Simulation summary

| Compound | Space group | Case | measured | Theory | Remark | Result |
|---|---|---|---|---|---|---|
| In2AlP2As | Cm | +2% uniaxial strain along [010] | - | r2SCAN | - | computed smallest direct gap 1.474 eV |
| Mo$_{6}$NiS$_{8}$ | R$\bar{3}$ | - | - | PBEsol | - | atomic volume 17 Å3/atom |
| aluminum chloride (AlCl3) | C2/m | uniaxial strain ε = +1% along [010] | unstrained AlCl3 (C2/m): refractive index 1.56 (at 589 nm) | PBE+D3(BJ) | - | lowest optical phonon frequency at Γ (imaginary shown as negative) 113.6 cm⁻¹; one-third of the trace of the high-frequency dielectric tensor 3.098; static refractive index n(0) averaged over directions 1.760 |
| 4H-ZnS | P63mc | - | ZnS (ZnS type): electronic permittivity 5.07; ZnS (cubic, F-43m): refractive index 2.4 (at 632 nm, 298 K); ZnS (wurtzite, P63mc): size of the birefringence 0.004 (single crystal, at 1400 nm) | PBEsol | - | lowest optical phonon frequency at Γ (imaginary shown as negative) 55.42 cm⁻¹; one-third of the trace of the high-frequency dielectric tensor 6.029; static refractive index n(0) averaged over directions 2.455; refractive index difference n$_{e}$ − n$_{o}$ 0.012 |
| HfO$_{8}$Ti$_{2}$V | Cmm2 | - | - | MS2 | doubtful: it includes the strain energy of another functional's geometry | enthalpy of formation -3.2 eV atom⁻¹ |
| Bi$_{2}$Se$_{2}$Te | - | 2D sheet, biaxially strained in plane by -0.8% | - | CHGNet 0.3.0 (machine-learned potential) | - | lowest optical phonon frequency at Γ (imaginary shown as negative) 11.06 cm⁻¹ |
| Y2ScInN4 | C2/m | -1.2% uniaxial strain along [001] | - | PBEsol | - | atomic volume 13 Å3/atom |
| Cl$_{6}$NbTi | Fm$\bar{3}$m | at the lattice parameters of ZrNbCl$_{6}$ | - | SCAN | - | electronic DOS in a window of about ±0.2 eV centered on the Fermi energy 0.726 states/eV per atom |
| CGeSi$_{2}$ | R3m | - | - | WC | - | computed E$_{g}$ 0.0 eV |
| GeSn | P3m1 | - | - | LDA | - | atomic volume 28 Å3/atom |
| N$_{6}$Nb$_{3}$Ta$_{2}$Ti | P3m1 | (0001)-plane biaxial strain: -1.6% | - | LAK | - | electronic DOS in a window of about ±0.4 eV centered on the Fermi energy 0.262 states/eV per atom |
| Mo$_{3}$N$_{2}$W | C2/m | (010)-plane biaxial strain: -1% | - | r2SCAN | - | atomic volume 12 Å3/atom |
| O$_{6}$Pb$_{2}$TiV | P4/mmm | - | - | PET-OMat-S (machine-learned potential) | - | bulk elastic modulus 165 GPa |
| Al$_{2}$GaIn$_{3}$N$_{6}$ | Cm | - | - | PBE+D3 | - | harmonic average of the effective mass of holes over crystal directions 0.339 m_0 |
| C$_{2}$N$_{3}$Nb$_{3}$Zr$_{2}$ | R3m | - | - | PBEsol | - | atomic volume 11 Å3/atom |
| MoO$_{5}$W | I4mm | - | - | PBE | - | ρ 4.739 g/cm^3; average nearest-neighbor distance ⟨d$_{NN}$⟩ 1.882 Å; unit-cell parameter a 5.265 Å; c-axis length 9.098 Å; mean Mo-site bond distance (CN = 5) 1.904 Å |
| I$_{2}$Ni | - | 2D sheet | - | HSE06 | - | highest spin moment of any atom 1.504 μ_B |
| Ag$_{3}$Cu$_{3}$Sn$_{2}$ | P4mm | 10 GPa | - | PBE | - | volume strain ε$_{V}$ -8.795 % |
| Bi$_{2}$SSe$_{2}$ | - | 2D sheet | - | HSEsol | - | computed smallest direct gap 1.705 eV |
| pre-perovskite O$_{3}$PbTi | I4/m | - | - | PBE | - | computed smallest direct gap 2.377 eV |
| InO$_{4}$TlZn | R3m | - | - | PBE | - | bulk elastic modulus 122 GPa |
| Mn$_{3}$O$_{6}$W | R3 | - | - | PBE | doubtful: it includes the strain energy of another functional's geometry | enthalpy of formation -1.9 eV atom⁻¹ |
| LiSbO2 | P3m1 | at 2 GPa | - | r²SCAN+rVV10 | doubtful: it relaxed to a cell whose proportions differ from the given one's by over 8% | harmonic average of the effective mass of holes over crystal directions 1.004 m_0 |
| In$_{2}$O$_{5}$Pb$_{2}$ | Ima2 | - | - | PBE+D3 | - | computed E$_{g}$ 1.2 eV |
| Cr$_{3}$O$_{8}$Sn | C2/m | - | - | LDA | - | enthalpy of formation -2.1 eV atom⁻¹ |
| MoTaW | Fmm2 | (001)-plane biaxial strain: +1.6% | - | LDA | - | electronic DOS in a window of about ±0.2 eV centered on the Fermi energy 0.477 states/eV per atom; average v$_{F}$ 7.778 10⁵ m/s; energy difference ΔE with respect to the unstrained lattice 10.39 meV/atom; avg. in-plane stress (+ = tension) 6.342 GPa |
| CuP$_{2}$ | P2$_{1}$/c | +1.5% shear, axes [010] and [001] | - | PBE | - | average nearest-neighbor distance ⟨d$_{NN}$⟩ 2.229 Å; smallest first-neighbour distance of phosphorus 2.206 Å; longest P bond length in the first coordination shell 2.508 Å |
| MoS$_{8}$Ta$_{2}$Ti | Pmm2 | (010)-plane biaxial strain: +1% | - | r2SCAN | - | electronic DOS in a window of about ±0.4 eV centered on the Fermi energy 0.584 states/eV per atom |
| BiScSTe2 | R3m | - | - | PBE+D3(BJ) | - | electronic DOS in a window of about ±0.2 eV centered on the Fermi energy 0.258 states/eV per atom |
| Ba$_{3}$HfO$_{9}$Ti$_{2}$ | Amm2 | uniaxial strain ∥ [001]: -1% | - | PBE | - | longest Hf bond length in the first coordination shell 2.143 Å; average lateral strain 0.145 % |
| As$_{4}$Mo$_{2}$NbTa | Pm | - | - | PBE | - | electronic DOS in a window of about ±0.2 eV centered on the Fermi energy 0.585 states/eV per atom |
| CGe | P3m1 | - | - | r2SCAN | without LO-TO splitting | highest Γ-point phonon frequency 791 cm⁻¹ |